Calculated properties

formula; space group; case; theory; result
TiCuB (titanium copper boride); Cmcm, No. 63; -; r2SCAN; V/N 10.8 Å3/atom
Mg2BaP2O8; P-3, No. 147; -1% biaxial strain in the (0001) plane; HSE06; (0001) out-of-plane strain 1.057 %
intermetallic TaW6Co; P4/mmm, No. 123; -; HSE06; net magnetization 0.29 Bohr magnetons per atom
Kr; P63/mmc, No. 194; at 8 GPa; rev-vdW-DF2; H − H_fcc -0.21 meV/atom